DFT results

Bi3Se4 (space group R-3m), +1.6% uniaxial strain along [11-20] | GFN1-xTB (tight binding) | E(ε) − E(0): -2.273 meV atom⁻¹ | uniaxial stress (+ tensile, − compressive): -1.246 GPa
CdZnSSe (space group P3m1, No. 156), biaxial ε∥ = -1%, (0001) plane | PET-OMat-S (machine-learned potential) | E(ε) − E(0): 1.582 meV atom⁻¹ | average in-plane normal stress (+ tensile, − compressive): -1.050 GPa
InGa4N5 (space group R3m, No. 160), biaxial ε∥ = -3%, (0001) plane | PET-OMat-S (machine-learned potential) | E(ε) − E(0): 26.12 meV atom⁻¹ | average in-plane normal stress (+ tensile, − compressive): -11.62 GPa
Cd2ZnS2Se (space group P3m1, No. 156), strained +6.75% in shear between [0001] and [1-100] | Stillinger-Weber (force field) | E(ε) − E(0): 11.80 meV atom⁻¹ | shear stress σs: 2.308 GPa
nevskite (BiSe) (space group P-3m1, No. 164), biaxial ε∥ = -1%, (0001) plane | r²SCAN+D3(BJ) | E(ε) − E(0): 1.526 meV atom⁻¹ | average in-plane normal stress (+ tensile, − compressive): -0.802 GPa
PbGe2Se3 (space group P-3m1, No. 164), biaxial ε∥ = -0.8%, (0001) plane | PBEsol | E(ε) − E(0): 0.983 meV atom⁻¹ | average in-plane normal stress (+ tensile, − compressive): -0.786 GPa
Fe4Co3Ni (space group P4/mmm, No. 123), +0.5% axial strain in the [110] direction | EAM (force field) | E(ε) − E(0): 0.054 meV atom⁻¹ | uniaxial stress (+ tensile, − compressive): 0.302 GPa
ZrO2 (space group Pca21), +1.5% uniaxial strain along [001] | PBE | E(ε) − E(0): 2.462 meV atom⁻¹ | uniaxial stress (+ tensile, − compressive): 4.647 GPa
TiO2-II (space group Pbcn, No. 60), biaxial ε∥ = +0.5%, (010) plane | PET-MAD-S 1.6+D3(BJ) (machine-learned potential) | E(ε) − E(0): 0.592 meV atom⁻¹ | average in-plane normal stress (+ tensile, − compressive): 1.855 GPa
Hf3TiSe8, isolated sheet, in-plane uniaxial ε = -0.5%, ⊥ shortest lattice translation | PET-OMat-S (machine-learned potential) | E(ε) − E(0): 0.169 meV atom⁻¹ | uniaxial stress (tension positive): -0.293 N/m
Fe6CoNi (space group Amm2, No. 38), biaxial ε∥ = +0.5%, (001) plane | PET-OMat-S (machine-learned potential) | E(ε) − E(0): 0.549 meV atom⁻¹ | average in-plane normal stress (+ tensile, − compressive): 1.515 GPa
SnPtS2Se2 (space group Pm), +1.2% uniaxial strain along [010] | MACE-MPA-0+D3(BJ) (machine-learned potential) | E(ε) − E(0): 1.015 meV atom⁻¹ | uniaxial stress (+ tensile, − compressive): 1.241 GPa
Ta3Mo2VC6 (space group Pm), -1.5% biaxial strain in the (100) plane | SevenNet-0 (machine-learned potential) | E(ε) − E(0): 4.388 meV atom⁻¹ | average in-plane normal stress (+ tensile, − compressive): -4.355 GPa
Pb2BiTaO6 (space group R-3), +2% uniaxial strain along [11-20], other dimensions held | PBE | E(ε) − E(0): 2.721 meV atom⁻¹ | uniaxial stress (+ tensile, − compressive): 3.115 GPa
PtSe2, isolated sheet, in-plane uniaxial ε = +4%, ⊥ shortest lattice translation | PET-OMAD-S+D3(BJ) (machine-learned potential) | E(ε) − E(0): 9.822 meV atom⁻¹ | uniaxial stress (tension positive): 2.102 N/m
ZrS2, isolated sheet, +1.5% in-plane biaxial strain | PBEsol | E(ε) − E(0): 4.644 meV atom⁻¹ | average in-plane stress σ2D (+ tensile, − compressive): 1.319 N/m
Sr4V3O10 (space group I4/mmm), +0.5% biaxial strain in the (001) plane | SevenNet-l3i5 (machine-learned potential) | E(ε) − E(0): 0.310 meV atom⁻¹ | average in-plane normal stress (+ tensile, − compressive): 0.782 GPa
Li4CaMgSi2 (space group R3m, No. 160), biaxial ε∥ = +2%, (0001) plane | PET-OMat-S (machine-learned potential) (remark: doubtful: it relaxed to a cell whose proportions differ from the given one's by over 8%) | E(ε) − E(0): 3.536 meV atom⁻¹ | average in-plane normal stress (+ tensile, − compressive): 1.438 GPa
RuCo4Si10 (space group Immm, No. 71), biaxial ε∥ = +1.5%, (001) plane | GFN1-xTB (tight binding) | E(ε) − E(0): 3.157 meV atom⁻¹ | average in-plane normal stress (+ tensile, − compressive): 2.749 GPa
LaIr3GeSi (space group P6/mmm, No. 191), -4.5% biaxial (0001) strain at constant perpendicular cell length | PBEsol | E(ε) − E(0): 113.3 meV atom⁻¹ | average in-plane normal stress (+ tensile, − compressive): -26.26 GPa
Al2SeS (space group Pmn21, No. 31), -1% axial strain in the [001] direction | PBE | E(ε) − E(0): 0.313 meV atom⁻¹ | uniaxial stress (+ tensile, − compressive): -0.381 GPa
Hg5Se4Te (space group I-4m2), -2% uniaxial strain along [001] | Stillinger-Weber (force field) | E(ε) − E(0): 1.266 meV atom⁻¹ | uniaxial stress (+ tensile, − compressive): -0.693 GPa
hexagonal ZnSe, biaxial ε∥ = -2.4%, (10-10) plane | Stillinger-Weber (force field) | E(ε) − E(0): 8.890 meV atom⁻¹ | average in-plane normal stress (+ tensile, − compressive): -2.724 GPa
RuCuGa4 (space group Pmmm, No. 47), biaxial ε∥ = -0.75%, (001) plane | MACE-MPA-0 (machine-learned potential) | E(ε) − E(0): 0.849 meV atom⁻¹ | average in-plane normal stress (+ tensile, − compressive): -1.137 GPa